Computed values

Crystal & Space group & System & Theory & Remark & Result \\
\hline
Fe₆Co₂PtNi₃ & Pm & under biaxial strain of +2.4% in the (001) plane, other dimensions fixed & EAM (force field) & - & strain energy per atom 12.36 meV per atom; avg. in-plane stress (+ = tension) 6.745 GPa \\
In₃GaTe₄ & I422 & (110) plane strained biaxially by -3% & r2SCAN & - & strain energy per atom 11.62 meV per atom; avg. in-plane stress (+ = tension) -2.014 GPa \\
gallium(II) sulfide & - & nanosheet, biaxial strain ε_∥ = +2.4% & WC & - & strain energy per atom 9.950 meV per atom; average in-plane stress (tensile positive) 2.218 N/m \\
W₃MoO₁₂ & R3̄ & under biaxial strain of +2% in the (112̄0) plane, other dimensions fixed & PET-OMAD-S (machine-learned potential) & - & strain energy per atom 2.638 meV per atom; avg. in-plane stress (+ = tension) 1.905 GPa \\
HZO & Cmmm & uniaxially strained by +3% along [100], zero transverse strain & PET-MAD-S 1.6 (machine-learned potential) & - & strain energy per atom 14.55 meV per atom; uniaxial stress (tension positive) 11.82 GPa \\
AuCu₂I₃ & P3m1 & under uniaxial strain of +1.2% in the [112̄0] direction & PET-OMat-S (machine-learned potential) & - & strain energy per atom 0.400 meV per atom; uniaxial stress (tension positive) 0.349 GPa \\
CoNiO₂ & P2/m & under biaxial strain of +2.4% in the (100) plane, other dimensions fixed & PET-OMat-S (machine-learned potential) & doubtful & strain energy per atom 13.23 meV per atom; avg. in-plane stress (+ = tension) 8.607 GPa \\
GeSiO₄ & C2 & (001) plane strained biaxially by -2.4% & MACE-MPA-0 (machine-learned potential) & - & strain energy per atom 4.035 meV per atom; avg. in-plane stress (+ = tension) -1.690 GPa \\
InGaPAs & I2₁2₁2₁ & uniaxially strained by -1.5% along [010], zero transverse strain & SevenNet-0 (machine-learned potential) & - & strain energy per atom 1.558 meV per atom; uniaxial stress (tension positive) -1.349 GPa \\
SnGe₂O₆ & C2/c & (001) plane strained biaxially by +1% & PET-MAD-S 1.6 (machine-learned potential) & - & strain energy per atom 1.502 meV per atom; avg. in-plane stress (+ = tension) 1.751 GPa \\
B-alpha cesium tin iodide & - & under uniaxial strain of -0.8% in the [001] direction & PET-OMAD-S (machine-learned potential) & - & strain energy per atom 0.373 meV per atom; uniaxial stress (tension positive) -0.341 GPa \\
hafnium silicate & F4̄3m & (001) plane strained biaxially by -1% & SevenNet-l3i5 (machine-learned potential) & - & strain energy per atom 1.106 meV per atom; avg. in-plane stress (+ = tension) -0.755 GPa \\